Calculated properties

We ran RPBE ΔSCF on r²SCAN+rVV10 geometries on a surface Au atom (bonded to 9 Au, and to Ti of the adsorbate; level with the adsorbate-free surface's top heavy atom; one of 3 alike) beside the adsorbed product of the step TiCl4 → TiCl3* + Cl* on bare Au(111) (coverage 0.86 per nm²) (remark: its lab check passed, but had no case like this; the real surface's full reconstruction is left out; the product may have lower forms) and found that its core-level Au 4f7/2 binding energy (from the Fermi level, calibrated to one measured line) is 83.79 eV and its core-level Au 4f7/2 binding-energy shift (relative to the substrate's own line) is -0.15 eV.